First-principles data

Formula, Space group, Case, Functional, Remark, Result
Ba2MgZrS5, Cmc21, at 300 K, r²SCAN+rVV10, -, lattice thermal conductivity (a) 2.5 W/(m K); lattice thermal conductivity (b) 1.0 W/(m K); lattice thermal conductivity (c) 1.1 W/(m K)
Zr3Te, I-4, at 300 kelvin, r2SCAN, "metallic, and in good metals electrons carry most of the heat; the lattice part leaves out scattering by electrons, so may be too high", lattice thermal conductivity (a) 2.7 W/(m K); lattice thermal conductivity (b) 2.7 W/(m K); lattice thermal conductivity (c) 4.2 W/(m K)
YCuMgSe3, P2_1/m, -, r2SCAN, -, mean longitudinal polar phonon 29 meV
KRe2O4F7, P2/c, -, HSE06, -, electronic permittivity 2.50; refractive index 1.58; birefringence 0.029; reflectance below the gap 0.050; electronic polarisability 15.2 Å³ per formula unit
KCuCrF6, P2_1/c, -, r²SCAN+U and HSE06, -, strongest infrared line 523 cm-1; strongest infrared line's intensity 446 km/mol; total infrared intensity 2272 km/mol; highest polar longitudinal frequency 643 cm-1
La2MgPdO6, R-3, at 300 kelvin, r2SCAN, -, frequency below which heat is carried (50%) 102 cm-1; frequency below which heat is carried (90%) 462 cm-1
PrMn2Si2, I4/mmm, -, r2SCAN, -, mean on site force constant (Pr) 113 N/m; mean on site force constant (Mn) 118 N/m; mean on site force constant (Si) 139 N/m
Sr3CaSn4O12, Pm, -, r2SCAN, -, spontaneous polarisation 2.1 μC/cm²; switching barrier upper bound 24.0 meV/atom; polar well depth upper bound 24.0 meV/atom; ideal switching field upper bound 211 MV/cm; non-polar reference's energy above the crystal 24.0 meV/atom
BaMgPF, P4/nmm, -, r2SCAN, -, nearest neighbours (Mg–P) 2.60 Å; nearest neighbours (Ba–F) 2.64 Å
Mn3SiO4F2, Pnma, -, r²SCAN+U and HSE06, -, static permittivity 8.8
Ag2MnGaSe4, I-4, at 300 K, r²SCAN+rVV10, -, median free path (heat carriers) 21 nm; median speed (heat carriers) 1.4 km/s; median lifetime (heat carriers) 13 ps
NaSbF4, P2_1/c, -, r²SCAN+rVV10, -, mean on site force constant (Na) 55 N/m; mean on site force constant (Sb) 338 N/m; mean on site force constant (F) 109 N/m